formula	system	method	remark	result
aqueous cleavage of the Si-Ge bond of Si(OH)2-Ge on an edge of a ten-atom cage cut from silicon and capped with H, as on a (100) face, with Si elsewhere (a cluster model of SiGe) by water	3 further explicit waters, in pure water, associative path	PBE0-D3(BJ)/SMD//B3LYP-D4	this method missed its lab check; ωB97M-V's barriers for Ge and SiGe are far above those from measured etch rates	Gibbs energy of activation at 25 °C taken as the largest increase from the reactants or any preceding minimum 50.3 kJ/mol; log10(k_Eyring/s⁻¹) per bond at 25 °C in pure water 4.0
aqueous oxidation of the Si-P bond of SiH2(OH)-PH2 (a cluster model of phosphorus-doped silicon) by H2O2 with HF	3 further explicit waters, etchant at 1 mol/L, its parts already together, an alternative to the lowest path found, multistep oxidation	LC-ωPBE-D3(BJ)/SMD//B3LYP-D4	this method missed its lab check	Gibbs energy of activation at 25 °C taken as the largest increase from the reactants or any preceding minimum 127.8 kJ/mol
the aqueous cleavage of the Si-C bond of SiH-CH2 at a corner of the cage Si4(CH2)6, whose other corners bear H (a cluster model of SiC) by HF	3 further explicit waters, etchant at 1 mol/L, an alternative to the lowest path found, dissociative path	PBE0-D3(BJ)/SMD//B3LYP-D4	this method missed its lab check	Gibbs energy of activation at 25 °C taken as the largest increase from the reactants or any preceding minimum 194.1 kJ/mol
the aqueous cleavage of the Ge-O bond of Ge(OH)3-OSiH3 (a cluster model of SiGe's oxide) by water	no further explicit waters, etchant at 1 mol/L, an alternative to the lowest path found, associative path	ωB97M-V/SMD//B3LYP-D4	this method missed its lab check	Gibbs energy of activation at 25 °C taken as the largest increase from the reactants or any preceding minimum 106.7 kJ/mol
the aqueous cleavage of the Si-O bond of Si(OH)F2-OSiH3 (a cluster model of SiO2) by water	2 further explicit waters, in pure water, associative path	ωB97M-V/SMD//B3LYP-D4	this method missed its lab check	Gibbs energy of activation at 25 °C taken as the largest increase from the reactants or any preceding minimum 52.7 kJ/mol; log10(k_Eyring/s⁻¹) per bond at 25 °C in pure water 3.6
the aqueous cleavage of the Cd-S bond of Cd(OH)(H2O)2-SH (a cluster model of CdS) by HF	3 further explicit waters, etchant at 1 mol/L, an alternative to the lowest path found, direct path with no adduct	PBE0-D3(BJ)/SMD//B3LYP-D4	this method missed its lab check; the metal has fewer neighbors than in many solids, so may react far more easily than its film; the metal may hold too few waters; ωB97M-V's barriers on metals are below measured ones	Gibbs energy of activation at 25 °C taken as the largest increase from the reactants or any preceding minimum 78.7 kJ/mol
the aqueous cleavage of the B-N bond of B(OH)2-NHBH2 (a cluster model of boron nitride) by water	3 further explicit waters, in pure water, an alternative to the lowest path found, associative path	ωB97M-V/SMD//B3LYP-D4	this method missed its lab check; a structure keeps a stray imaginary mode	Gibbs energy of activation at 25 °C taken as the largest increase from the reactants or any preceding minimum 106.2 kJ/mol
aqueous oxidation of the Si-C bond of Si(OSiH3)2(OH)-CH3 (a cluster model of a low-k organosilicate) by peracetic acid	3 further explicit waters, etchant at 1 mol/L, multistep oxidation	ωB97M-V/C-PCM//B3LYP-D4	this method missed its lab check; probably too high, as this functional overestimates saddles with a long O-O bond	Gibbs energy of activation at 25 °C taken as the largest increase from the reactants or any preceding minimum 168.1 kJ/mol; log10(k_Eyring/s⁻¹) per bond at 25 °C with 1 mol/L etchant -16.7
combined attack of H3PO4(aq) and H3O⁺(aq) that cleaves the Si–N bond in silicon nitride modeled as the cluster Si(NH2)F2-NHSiH3	3 further explicit waters, etchant at 1 mol/L, its parts already together, an alternative to the lowest path found, associative path	PBE0-D3(BJ)/SMD//B3LYP-D4	this method missed its lab check; ωB97M-V's Si-N barriers are far below those from measured etch rates	Gibbs energy of activation at 25 °C taken as the largest increase from the reactants or any preceding minimum 51.3 kJ/mol
scission of the Sn-O bond of Sn(OH)3-OIn(OH)2(H2O) by H3PO4 in aqueous medium, with Sn(OH)3-OIn(OH)2(H2O) a cluster model of an oxide of In, Ga, Zn or Sn such as IGZO or ITO	3 further explicit waters, etchant at 1 mol/L, a second alternative to the lowest path found, a path on which the metal first binds the new group	PBE0-D3(BJ)/SMD//B3LYP-D4	this method missed its lab check; rough, as a constrained structure stands in for a saddle; the metal has fewer neighbors than in many solids, so may react far more easily than its film; the metal may hold too few waters; ωB97M-V's barriers on metals are below measured ones; forms with a further bridge, which can be much lower, were left out	Gibbs energy of activation at 25 °C taken as the largest increase from the reactants or any preceding minimum 58.7 kJ/mol
cleavage of the Si–N bond by aqueous H2PO4⁻ in the Si(CH3)(OH)2-NHSiH3 cluster model of SiCN	3 further explicit waters, etchant at 1 mol/L, associative path	PBE0-D3(BJ)/SMD//B3LYP-D4	this method missed its lab check; ωB97M-V's Si-N barriers are far below those from measured etch rates	Gibbs energy of activation at 25 °C taken as the largest increase from the reactants or any preceding minimum 64.6 kJ/mol; log10(k_Eyring/s⁻¹) per bond at 25 °C with 1 mol/L etchant 1.5
the aqueous oxidation of the Si-H bond of Si(SiH3)2F-H (a cluster model of silicon) by H2O2 with NH3	3 further explicit waters, etchant at 1 mol/L, its parts already together, multistep oxidation	LC-ωPBE-D3(BJ)/SMD//B3LYP-D4	this method missed its lab check	Gibbs energy of activation at 25 °C taken as the largest increase from the reactants or any preceding minimum 87.4 kJ/mol; log10 of the reaction rate per bond in 1/s from the Eyring equation at 25 °C with the preassociated etchant complex at 1 M -2.5
cleavage of the Si–Si bond in the Si cluster model SiH2(SiH3)-SiH3 by aqueous F⁻	2 further explicit waters, etchant at 1 mol/L, associative path	DLPNO-CCSD(T)/CBS//B3LYP-D4 plus ωB97M-V/SMD solvation	this method missed its lab check; rough, as its top isn't a saddle	Gibbs energy of activation at 25 °C taken as the largest increase from the reactants or any preceding minimum 91.3 kJ/mol; log10(k_Eyring/s⁻¹) per bond at 25 °C with 1 mol/L etchant -3.2
aqueous cleavage of the Ge-Ge bond of Ge(OGeH3)2(GeH3)-GeH3 (a cluster model of germanium under its native oxide) by HF	3 further explicit waters, etchant at 1 mol/L, associative path	r2SCAN-D4/SMD//B3LYP-D4	this method missed its lab check; rough, as its top isn't a saddle; ωB97M-V's barriers for Ge and SiGe are far above those from measured etch rates	Gibbs energy of activation at 25 °C taken as the largest increase from the reactants or any preceding minimum 121.4 kJ/mol; log10(k_Eyring/s⁻¹) per bond at 25 °C with 1 mol/L etchant -8.5
rupture of the Si–H bond on acid (H3O⁺) hydrolysis of Si(OH)3-H in water	3 further explicit waters, etchant at 1 mol/L, associative path	DLPNO-CCSD(T)/CBS//B3LYP-D4 plus ωB97M-V/SMD solvation	this method missed its lab check; probably too high, as the hydronium must stay beside the bond	Gibbs energy of activation at 25 °C taken as the largest increase from the reactants or any preceding minimum 127.7 kJ/mol; log10(k_Eyring/s⁻¹) per bond at 25 °C with 1 mol/L etchant -9.6
Hf-N bond breaking by aqueous H3PO4 etchant on surface-oxidized Hf nitride (surface cluster model HfF3-NHHf(OH)3)	3 further explicit waters, etchant at 1 mol/L, a path on which the metal first binds the new group	r2SCAN-D4/SMD//B3LYP-D4	this method missed its lab check; the metal has fewer neighbors than in many solids, so may react far more easily than its film; the metal may hold too few waters; ωB97M-V's barriers on metals are below measured ones; forms with a further bridge, which can be much lower, were left out	Gibbs energy of activation at 25 °C taken as the largest increase from the reactants or any preceding minimum 60.8 kJ/mol; log10(k_Eyring/s⁻¹) per bond at 25 °C with 1 mol/L etchant 2.1
HF-induced splitting of Sn(OH)2F-OSn(OH)3 (SnO2 model cluster) at its Sn–O bond under aqueous conditions	3 further explicit waters, etchant at 1 mol/L, an alternative to the lowest path found, a path on which the metal first binds the new group	PBE0-D3(BJ)/SMD//B3LYP-D4	this method missed its lab check; the metal has fewer neighbors than in many solids, so may react far more easily than its film; the metal may hold too few waters; ωB97M-V's barriers on metals are below measured ones; forms with a further bridge, which can be much lower, were left out	Gibbs energy of activation at 25 °C taken as the largest increase from the reactants or any preceding minimum 56.6 kJ/mol
Si-O bond breaking by H2O in the water-solvated Si(GeH3)3-OH cluster model of SiGe	3 further explicit waters, in pure water, associative path	PBE0-D3(BJ)/SMD//B3LYP-D4	this method missed its lab check	Gibbs energy of activation at 25 °C taken as the largest increase from the reactants or any preceding minimum 79.2 kJ/mol; log10(k_Eyring/s⁻¹) per bond at 25 °C in pure water -1.1
wet-etch cleavage of the Si-C bond of Si(OH)3-CF3 by OH⁻ in water (cluster stand-in for an as-deposited or plasma-exposed low-k film)	3 further explicit waters, etchant at 1 mol/L, associative path	ωB97M-V/C-PCM//B3LYP-D4	this method missed its lab check	Gibbs energy of activation at 25 °C taken as the largest increase from the reactants or any preceding minimum 48.4 kJ/mol; log10(k_Eyring/s⁻¹) per bond at 25 °C with 1 mol/L etchant 4.3
rupture of the Si–N bond of Si(NH2)F2-N(SiH3)2 (a molecular model of silicon nitride) by the HF2⁻ anion together with the NH4⁺ cation in water	3 further explicit waters, etchant at 1 mol/L, its parts already together, associative path	ωB97M-V/C-PCM//B3LYP-D4	this method missed its lab check; probably overstates the barrier, as another protonated group would leave first; ωB97M-V's Si-N barriers are far below those from measured etch rates	Gibbs energy of activation at 25 °C taken as the largest increase from the reactants or any preceding minimum 38.1 kJ/mol; log10 of the reaction rate per bond in 1/s from the Eyring equation at 25 °C with the preassociated etchant complex at 1 M 6.1
breaking of the Si-N bond by H2F3⁻(aq) in SiN_x modeled as the cluster Si(NH2)F2-NHSiH3	3 further explicit waters, etchant at 1 mol/L, an alternative to the lowest path found, associative path	LC-ωPBE-D3(BJ)/SMD//B3LYP-D4	this method missed its lab check; rough, as a constrained structure stands in for a saddle; ωB97M-V's Si-N barriers are far below those from measured etch rates	Gibbs energy of activation at 25 °C taken as the largest increase from the reactants or any preceding minimum 53.8 kJ/mol
aqueous cleavage of the Si-O bond of SiF-O at a bridgehead of the cage Si(OSiH2O)3SiH (a cluster model of SiO2) by HF2⁻	3 further explicit waters, etchant at 1 mol/L, an alternative to the lowest path found, associative path	PBE0-D3(BJ)/SMD//B3LYP-D4	this method missed its lab check	Gibbs energy of activation at 25 °C taken as the largest increase from the reactants or any preceding minimum 54.2 kJ/mol
the aqueous cleavage of the Si-Si bond of SiH(SiH3)(OH)-SiH3 (a cluster model of silicon) by HF with H3O⁺	3 further explicit waters, etchant at 1 mol/L, its parts already together, associative path	ωB97M-V/C-PCM//B3LYP-D4	this method missed its lab check	Gibbs energy of activation at 25 °C taken as the largest increase from the reactants or any preceding minimum 132.3 kJ/mol; log10 of the reaction rate per bond in 1/s from the Eyring equation at 25 °C with the preassociated etchant complex at 1 M -10.4
aqueous cleavage of the Si-O bond of Si-OH at a corner of the cage Si4O6, whose other corners bear H (a cluster model of SiO2) by OH⁻	3 further explicit waters, etchant at 1 mol/L, an alternative to the lowest path found, associative path	PBE0-D3(BJ)/SMD//B3LYP-D4	this method missed its lab check	Gibbs energy of activation at 25 °C taken as the largest increase from the reactants or any preceding minimum 64.3 kJ/mol